Task: estimate the transition-state theory on HSE06-D3(BJ)//r2SCAN+rVV10 result for Mo(CO)6 adsorbed on a full inhibitor layer of butylphosphonic acid (bound by BuPO3H2 + OH* → PC4H10O3* + H2O; 5.4 per nm²), less one molecule per cell, on amorphous Al2O3 surface with an OH density of 7.2 nm⁻² (1.11 nm² cell, gas at 10 Pa) (remark: not checked against measurements; one patch of a glass that a learned potential made; the reference layer relaxed to a lower form; the slab has a lower form; with estimated vibrations).
Answer: log₁₀ of the equilibrium fractional surface coverage of the undissociated molecule at 250 °C, reactions excluded -7.4

Q: What does DD-PBE0 give for N on O's site in amorphous In-Ga-Zn oxide (In:Ga:Zn = 1:3:2) (at an O site originally bonded to Ga at 1.89 Å, Zn at 1.99 Å, Zn at 1.99 Å, Zn at 2.00 Å) (remark: a learned potential made the glass; not checked against measurements, and a related check on crystals missed; one site in one model)?
A: The trap depth Ec − Et (+1/-1) is 1.42 eV and the trap level Et − Ev (+1/-1) is 2.44 eV.

Q: What does PBEsol + transition-state theory with r2SCAN vibrations give for Ni2Si (Pnma, #62) (stoichiometric crystal) (remark: the same calculation in r2SCAN missed its lab check on diffusion in compounds; a lower path may exist)?
A: The diffusion activation energy Q in the c direction at 300 °C for net transport of entire formula units (not tracer diffusion) is 3.01 eV, the log10 Dc of whole formula units (Dc in cm²/s, net transport along c, not tracer) at 100 °C is -42.3, the log10 Dc of whole formula units (Dc in cm²/s, net transport along c, not tracer) at 300 °C is -28.1 and the log10 Dc of whole formula units (Dc in cm²/s, net transport along c, not tracer) at 400 °C is -24.2.

Q: What does harmonic transition-state theory on rev-vdW-DF2 give for the reaction RuCp(CO)2* → RuCp(CO)* + CO* on Ru(10-15) (remark: this method missed its lab check on barriers)?
A: The log10 of the forward rate constant in s⁻¹ at 200 °C is 11.8, the log10 of the forward rate constant in s⁻¹ at 300 °C is 12.0, the log10 of the forward rate constant in s⁻¹ at 400 °C is 12.1 and the log₁₀(k_−1/s⁻¹), reverse step, per site with θ = 1 for each reacting adsorbate, T = 300 °C is 7.6.

Q: What does r2SCAN + a Boltzmann size-effect model give for Ni3Sn (Pmmn, #59) ((011) top surface, current along [100], single crystal with fully diffuse surfaces, with the a axis shorter than b) (remark: not checked against measurements; its bulk resistivity comes from a calculation that missed its lab check)?
A: The square-wire resistivity at 295 K and 5 nm linewidth is 23.2 micro-ohm cm, the square-wire resistivity at 295 K and 10 nm linewidth is 15.0 micro-ohm cm and the square-wire resistivity at 295 K and 20 nm linewidth is 10.8 micro-ohm cm.

Task: estimate the r2SCAN+rVV10 on rescaled rev-vdW-DF2 geometries result for Al in place of one Ni atom in the top plane of the ferromagnetic Ni(111) surface (remark: the same calculation in rev-vdW-DF2 missed its lab check on pure metals).
Answer: E_sub (Al from Al(s), Ni to FM Ni(s)) -1.62 eV and solute segregation energy (zero at the corresponding site 4.0 Å deep, negative where this site is more stable) -0.18 eV

Q: What does a collision-limit estimate on ωB97M-V//PBE0-D3(BJ) give for the gas-phase reaction BiMe2(SiH3) → BiMe2 + SiH3 (remark: not checked against measurements)?
A: The log10 of the upper-bound first-order rate constant (s⁻¹) in the high-pressure limit at 200 °C is -6.3, the log10 of the upper-bound first-order rate constant (s⁻¹) in the high-pressure limit at 300 °C is -2.1 and the log10 of the upper-bound first-order rate constant (s⁻¹) in the high-pressure limit at 400 °C is 0.8.

Q: What does DFT-r2SCAN give for the Nb vacancy on Al-terminated D022 Al3Nb(110) (ideal cut, lowest-energy termination) (remark: not checked against measurements; a lower path may exist; may include the magnetism of the slab's underside; uses lower magnetic states in which it wasn't relaxed; an unusually large prefactor, for which the harmonic approximation is untested)?
A: The harmonic TST attempt frequency for the [-110] hop is 2300 THz.

Task: estimate the optB88-vdW//rev-vdW-DF2 result for CH3CCH2* → CH2CCH2* + H* on Co(0001) (remark: not checked against measurements; the program warned about an electronic state).
Answer: reaction energy E_rxn, non-interacting separate adsorbates 0.09 eV

Task: estimate the r2SCAN-D4//PBE0-D3(BJ) result for the gas-phase reaction Ti(OMe)3(OEt) → Ti(OH)(OMe)3 + C2H4 (remark: not checked against measurements).
Answer: ΔH_rxn at 298 K 72.1 kJ/mol

Task: estimate the r2SCAN+rVV10 result for a slab model of the monoclinic Hf0.5Zr0.5O2 (111) surface (P21/c, free-standing, 5 cation layers) (Hf and Zr in alternate planes, with 1 HCl taken up on each face per 49 Å² cell) (remark: not checked against measurements; sensitive to the arrangement of H).
Answer: percent change in the distance between cation planes 1 and 2 with respect to the bulk (counting from the side with the higher vacuum level) 0.4 %, percent change in the distance between cation planes 2 and 3 with respect to the bulk (counting from the side with the higher vacuum level) 0.3 %, percent change in the distance between cation planes 3 and 4 with respect to the bulk (counting from the side with the higher vacuum level) 0.4 % and percent change in the distance between cation planes 4 and 5 with respect to the bulk (counting from the side with the higher vacuum level) 0.2 %

Q: What does ωB97M-V//ωB97X-D3(BJ) give for the gas-phase dissociation Ta(NtBu)H → Ta(NtBu) + H (remark: not checked against measurements; a ground state's spin is unsure; spin-contaminated; lacks the spin-orbit correction)?
A: The bond dissociation energy at 0 K is 2.67 eV.